First-principles data

Crystal & Space group & Method & Calculated conduction band minimum relative to the small hole polaron level, with any spin-orbit correction to Eg [eV] \\
\hline
ordered NaGa₀.₅Al₀.₅O₂ & I-4 & derived from HSE06, and from the study of self-trapping (r²SCAN, with the carrier's self-interaction removed), with any spin-orbit correction & 3.22 \\
Ba₆Ga₁₂O₂₃(O₂) & C2 & derived from HSE06, and from the study of self-trapping (r²SCAN, with the carrier's self-interaction removed), with any spin-orbit correction & 1.83 \\
K₂ZnS₂ & Ibam & derived from HSE06, and from the study of self-trapping (r²SCAN, with the carrier's self-interaction removed), with any spin-orbit correction & 2.69 \\
Te₁₆O₃₃ & P1 & derived from HSE06, and from the study of self-trapping (r²SCAN+rVV10, with the carrier's self-interaction removed), with any spin-orbit correction & 1.61 \\